Calculated properties

Crystal  Symmetry  Case  Theory  Remark  Result
scandium trialuminide  Pm-3m  L12 structure, in biaxial tension in (100), equal strains in the plane, free along its normal  r2SCAN  -  stiffness of the softest long-wavelength acoustic wave (at 6% biaxial strain) 32.6 GPa; stiffness of the softest long-wavelength acoustic wave (at 8% biaxial strain) 5.4 GPa
tungsten carbide  P-6m2  WC-type structure, in biaxial tension in (0001), equal strains in the plane, free along its normal  r2SCAN  past the first instability in r2SCAN  stiffness of the softest long-wavelength acoustic wave (at 16% biaxial strain) 46.5 GPa